Calculated properties

1. BiRuAl2O6 (#146): PET-OMat-S (machine-learned potential) (remark: without LO-TO splitting) highest zone-center phonon frequency 656 cm⁻¹